Simulation summary

TaTiNb2C2 (P3m1, No. 156), W dopant on a Ti site (site 1 of 2), W doping level: 25% | PBEsol | density of states within about 0.4 eV of the Fermi level 0.525 states/eV per atom
Hf2CS (R-3m, No. 166), neutral H in an interstitial position, 28 atoms/cell | PBE | density of states within about 0.4 eV of the Fermi level 0.250 states/eV per atom